Simulation summary

- Cu$_2$InSnSe$_4$ (I$\bar{4}$2m): r2SCAN+rVV10 orbital-resolved DOS at E$_F$ for Cu 3d (eV⁻¹ per Cu atom) 0.18, orbital-resolved DOS at E$_F$ for In 5s (eV⁻¹ per In atom) 0.023, orbital-resolved DOS at E$_F$ for In 5p (eV⁻¹ per In atom) 0.10, orbital-resolved DOS at E$_F$ for Sn 5s (eV⁻¹ per Sn atom) 0.64, orbital-resolved DOS at E$_F$ for Sn 5p (eV⁻¹ per Sn atom) 0.050, orbital-resolved DOS at E$_F$ for Se 4p (eV⁻¹ per Se atom) 0.43
- AuNbS$_3$ (Cmcm): r2SCAN V/N 19 Å3/atom
- Ti4IrZn (P4/mmm): r2SCAN first-neighbor distance r(Ti–Ir) 2.68 Å, first-neighbor distance r(Ti–Zn) 2.75 Å
- TiNiIrPt (Pmmm): r2SCAN stiffness matrix element C$_{11}$ 381 GPa, stiffness matrix element C$_{12}$ 203 GPa, stiffness matrix element C$_{13}$ 180 GPa, stiffness matrix element C$_{22}$ 396 GPa, stiffness matrix element C$_{23}$ 187 GPa, stiffness matrix element C$_{33}$ 398 GPa
- Rb$_2$SeCl$_6$ (Fm$\bar{3}$m): HSE06 theoretical E$_g$^dir 3.40 eV, theoretical SOC-corrected band gap 3.11 eV
- CaPtGa (P6$_3$/mmc): r2SCAN width of the energy range where the principal components of Re ε differ in sign 0.60 eV, avg. Im ε$_{inter}$ for λ from 800 to 2500 nm 9.2
- HfTiCo2Cu2Al2 (P-4m2): r2SCAN mean Bader atomic volume of hafnium 13.2 Å^3, mean Bader atomic volume of titanium 9.9 Å^3, mean Bader atomic volume of cobalt 17.7 Å^3, mean Bader atomic volume of copper 16.5 Å^3, mean Bader atomic volume of aluminum 8.8 Å^3
- CaLaNi$_{17}$ (R3m): r2SCAN V/N 13 Å3/atom
- ScMnPt$_6$ (P4/mmm): r2SCAN E$_f$ -0.8 eV per atom
- ScZrAu$_2$ (Pm): r2SCAN stiffness matrix element C$_{44}$ 71.7 GPa, stiffness matrix element C$_{55}$ 4.8 GPa, stiffness matrix element C$_{66}$ 68.3 GPa, stiffness matrix element C$_{15}$ -0.1 GPa, stiffness matrix element C$_{25}$ -4.4 GPa, stiffness matrix element C$_{35}$ 12.1 GPa
- Pb$_2$Pa$_2$O$_7$ (Cmmm): r2SCAN E$_{hull}$ 25 meV per atom, E$_{coh}$ per atom 6.39 eV per atom, ρ$_{calc}$ 9.64 g/cm^3, formation energy per atom including spin-orbit coupling -2.875 eV per atom
- Ba$_2$PdPt$_4$Ga$_3$ (P$\bar{4}$m2): r2SCAN optical absorption per unit volume of a small spherical particle in water between 400 and 700 nm 21 μm²/μm³, optical absorption per unit volume of a small spherical particle in water between 700 and 1350 nm 6.9 μm²/μm³